baddeleyite (ZrO2), O interstitial adjacent to a Cl substitutional on O, charge +1, on the O site with 3 Zr at 2.05 to 2.16 Å by r²SCAN (remark: such values missed their lab check) => initial-state O 1s BE shift vs. pristine bulk (one atom, 3.3 Å from defect center) 0.34 eV, initial-state O 1s core-level binding-energy shift relative to the perfect crystal (single atom 3.5 Å from the defect center, lower value of the 2 inequivalent sites at that distance) -0.03 eV, initial-state O 1s core-level binding energy shift relative to the pristine crystal for an atom 3.5 Å from the defect center (higher value of 2 inequivalent site types at that distance) 0.03 eV, initial-state O 1s core-level binding energy shift relative to the pristine crystal, averaged over 2 atoms at 3.6 Å from the defect center (lower value of 2 inequivalent site types at that distance) 0.07 eV, initial-state O 1s core-level binding energy shift relative to the pristine crystal for an atom 3.6 Å from the defect center (higher value of 2 inequivalent site types at that distance) 0.25 eV, initial-state O 1s BE shift vs. pristine bulk (one atom, 4.1 Å from defect center) 0.04 eV
amorphous SiO2 with 4.1×10¹⁴ OH/cm², reaction O-H* + Ta(NMe2)5 → O-Ta(NMe2)4* + HNMe2 (Ta(NMe2)5 = pentakis(dimethylamido)tantalum) at a full inhibitor layer of (dimethylamino)trimethylsilane (bound by SiMe3(NMe2) + H* → SiC3H9* + C2H7N; 2.8 per nm²), less one molecule per cell,, 1.45 nm² cell by HSE06-D3(BJ)//r²SCAN+rVV10 (remark: not checked against measurements; one patch of a glass that a learned potential made; the slab has a lower form) => transition-state energy relative to the separated reactants -0.10 eV, E_TS − E_IS, with the adsorbed state as initial state (IS) 0.70 eV, E_TS(inhibited) − E_TS(uninhibited), each at its best site 1.15 eV, reaction energy with the products still adsorbed, referenced to the separated reactants -0.72 eV, reaction energy from the separated reactants to the separated products -0.49 eV
clean (110) surface of tungsten, surface W atom (bonded to 10 W, and to N of the adsorbate; level with the adsorbate-free surface's top heavy atom) beside the adsorbed product of the step aniline → NHPh* + H* (aniline dissociates at a bond to H), coverage 0.88 per nm² by PBEsol ΔSCF on r²SCAN+rVV10 geometries (remark: its lab check passed, but had no case like this; the product may have lower forms) => binding energy E_b of the tungsten 4f7/2 level with respect to the Fermi energy after calibration to one experimental line 31.36 eV, XPS chemical shift of W 4f7/2 from the substrate component -0.03 eV
diamond cubic Si (Fd-3m), substitutional vanadium, charge -1, 2 unpaired electrons, no free-carrier scattering, 1e20 defects/cm³ by PBEsol (partly with r²SCAN force constants) + T-matrix and Boltzmann transport (remark: the same calculation in r2SCAN missed its lab check on dopants that give free carriers; leaves out scattering by the defect's spin or reorientation; from a small supercell, whose images affect the defect strongly) => relative reduction in κ_ph (300 K) 48 %, defect contribution to the thermal resistivity at room temperature 7.2 m K/kW
amorphous Al2O3 with 7.2×10¹⁴ OH/cm², reaction InMe3 → InC2H6* + CH3* (InMe3 = trimethylindium), 1.11 nm² cell, gas at 10 Pa by transition-state theory on HSE06-D3(BJ)//r²SCAN+rVV10 (remark: r2SCAN+rVV10 missed its lab check on sticking probabilities; includes a surface proton's move; one patch of a glass that a learned potential made; the slab has a lower form) => log k (base 10, k in s⁻¹) for the surface reaction from the adsorbed state at 250 °C 8.0
solid In(C7H13N2)(Me)2 (C7H13N2 has SMILES CN=C(C)C=C(C)[N-]C), molecular crystal, space group P21212, hypothetical packing copied from the Al analogue by rev-vdW-DF2 (remark: this method missed its lab check on differences between like compounds; the real compound may be bridged, and far less volatile) => zero-point energy change on sublimation -4.6 kJ mol⁻¹
Cu(100), with half a layer of Cl in fourfold hollows (c(2×2)), reaction H2 → H* + H* (on the surface's metal atoms), 1.01 nm² cell by RPBE//r²SCAN+rVV10 (remark: r2SCAN+rVV10 missed its lab check on barriers) => E_TS − E_IS, with the adsorbed state as initial state (IS) 1.92 eV, transition-state energy relative to the separated reactants 1.95 eV
near-interface hydrogen interstitial in a-HfO2/ML-MoS2, 0.2 Å into the amorphous HfO2 from interface 1, bonded to 1 O at charge +1, bonded to 1 Hf at charge -1 by r²SCAN+rVV10 (remark: one site in one model; shallow levels aren't counted) => most stable charge state from VBM to CBM of ML MoS2 1 e
dissociation of adsorbed CHCHCH(O)CHCCC into adsorbed CCHCH(O)CHCCC and H on Ru(10-11) by rev-vdW-DF2 => d(C–H) at the transition state for the bond being cleaved 1.60 angstrom, magnitude of the TS imaginary frequency with the slab atoms held fixed 671 cm^-1, transition-state net Bader charge of the adsorbate -1.97 e, zero-point energy correction to the forward activation energy -0.09 eV
the reaction CH3N* → CH3* + N* on Mo(321) by r²SCAN+rVV10//rev-vdW-DF2 (remark: not checked against measurements) => ΔE_r (each adsorbed species calculated separately) -0.83 eV
CF/H/Si0.5Ge0.5(100)-(2×1) with 1 ML H, i.e. one H per surface dimer atom, coverage 0.82 per nm², reacted: CHF (with H from the surface, on Ge and Si) by r²SCAN+rVV10 (remark: not checked against measurements; one random arrangement of the alloy) => adsorption energy of the reacted state relative to the gas-phase molecule (negative if exothermic) -3.89 eV
the gas-phase dissociative ionization e⁻ + TiCl3(NEt2) → TiCl3 + NEt2⁺ (rearranged) + 2 e⁻ by r²SCAN-D4//ωB97X-D3(BJ) (remark: not checked against measurements) => thermochemical threshold E_th(0 K) 8.44 eV
the gas-phase reaction Li(OMe) → LiH + HCHO by CCSD(T)//PBE0-D3(BJ) (remark: not checked against measurements) => reaction enthalpy at 298 K 229.0 kJ mol⁻¹
gas-phase dissociative electron attachment e⁻ + SiH3(vinyl) → SiH2(vinyl)⁻ + H by CCSD(T)//ωB97X-D3(BJ) (remark: not checked against measurements) => thermochemical threshold E_th(0 K) 2.52 eV
SiGe (F-43m) with P on 0.926% of the Ge sites (2.2×10²⁰ cm⁻³), ordered alloy, periodic array of neutral dopants, at the undoped r2SCAN lattice by r²SCAN (remark: the same calculation in HSE06 missed its lab check) => Δm*_opt/m*_opt due to SOC (rigid-band undoped host, same electron count) -1 %
cubic C (Fd-3m), four-layer hexagonal inclusion on (111), both faces together by LDA on r²SCAN geometries (remark: not checked against measurements) => fault energy per unit area 587 mJ/m²